Calculated properties

formula & space group & system & functional & remark & result \\
\hline
TiSnSSe3 & Pm & sheet, 2 layers & r²SCAN+D3(BJ) & - & cleavage energy 0.3 J m-2 \\
MoReS$_{2}$Te$_{2}$ & #44 & As$_{\mathrm{S}}$ center (next to 2 Mo and 1 Re), dopant: As, 25% & GGA-PBEsol & doubtful: the average over energy may be far from the value at the Fermi level itself, and can even change the other way & DOS within ~0.4 eV of E$_{F}$ 0.503 states/eV per atom \\
IrPt$_{3}$Si$_{4}$ & #8 & - & r²SCAN & - & DOS within ~0.4 eV of E$_{F}$ 0.214 states/eV per atom \\
hcp iridium & #194 & (0001) face, 15.6-Å-thick slab & vdW-DF-C09 & - & DOS within ~0.2 eV of E$_{F}$ 1.282 states/eV per atom \\
Au$_{2}$I$_{2}$PTe$_{3}$ & #6 & Se$_{\mathrm{Te}}$ center (site 3 of 3), 8.33% Se-doped, at a (001) biaxial strain of -1% (ordered structure's axes) & revPBE & doubtful & DOS within ~0.4 eV of E$_{F}$ 0.370 states/eV per atom \\
TaV$_{2}$ & #141 & -1.5% biaxial strain in the (001) plane & revPBE & doubtful: the average over energy may be far from the value at the Fermi level itself, and can even change the other way & DOS within ~0.4 eV of E$_{F}$ 0.983 states/eV per atom \\
Hf4NbC3N2 & Imm2 & (010) surface, 6.8 Å film & r²SCAN & - & theoretical E$_{g}$ 0.0 eV \\
CoGeIrSi & #4 & (001) face, 4.8-Å-thick slab & GGA-PBE & - & mean distance to the closest neighbouring atom 2.320 angstrom; slab thickness between the outermost nuclei 3.894 angstrom; shortest interatomic distance d$_{min}$ 2.230 angstrom \\